First-principles data

| compound | system | method | remark | E_sol, Nb from monoclinic NbON, monoclinic ZrO2 given off [eV per Nb] | doping-induced change in vacuum-level offset (absolute value) [eV] |
|---|---|---|---|---|---|
| T-phase (P42/nmc) ZrO2 (101) film with 6 layers of metal ions and vacuum on both sides | indexed on a 3.6 × 3.6 × 5.2 Å cell, bare, doped with 1 Nb for Zr and 1 N for O per 45 Å² cell, dopants in the middle layers | r2SCAN on r2SCAN+rVV10 geometries | not checked against measurements | 0.547 | 0.07 |